Calculated properties

| crystal | theory | remark | result | observed |
|---|---|---|---|---|
| WSi2 (001)/ZnO (10-10) interface | r2SCAN+rVV10 | - | minimum atom–atom distance between film and substrate 1.71 Å; interface dipole potential step ΔV 0.29 eV | - |
| monolayer WTeS stacked on monolayer MoSe2 | r2SCAN+rVV10 with HSE06 band edges | - | CBO (WTeS − MoSe2) -0.536 eV | - |
| BeS (110) on a Bi2O2Se (103) substrate | r2SCAN+rVV10 with HSE06 band edges | - | VBO (BeS − Bi2O2Se) -0.41 eV | - |
| cubic CdSe (110) on a ZnTe (110) substrate | r2SCAN+rVV10 with dielectric-dependent hybrid r2SCAN band edges | this method missed its lab check | CBO (CdSe − ZnTe) -1.47 eV | the interface of ZnTe with CdSe (zincblende): conduction band offset 1.22 eV (in size, film, type II alignment, x-ray photoelectron spectroscopy) |
| Mo3Si/InAlAs2 (110) Schottky junction | r2SCAN with HSE06 band edges | this method failed a lab check: a barrier's change between two contacts on one III–V crystal; this method failed a lab check: a barrier's change between two nitrides or other such compounds on Si or Ge | n-type Schottky barrier 0.46 eV; p-type Schottky barrier 0.90 eV | - |
| TaNi2Ga/GaAs (001) Schottky junction | r²SCAN | - | γ_int 0.94 J/m^2 | - |
| Ir (111) deposited on Ga2O3 (11−20) (corundum structure) | r2SCAN+rVV10 | this method failed a lab check: a work of adhesion's change between two substrates | interface separation energy 1.84 J/m^2; work of adhesion (limited to the metal's work of cohesion) 1.84 J/m^2; wetting angle 112 deg | - |
| LaBi (100)/Hg3S2Cl2 (100) interface | r2SCAN+rVV10 | - | minimum atom–atom distance between film and substrate 2.75 Å; interface dipole potential step ΔV -1.00 eV | - |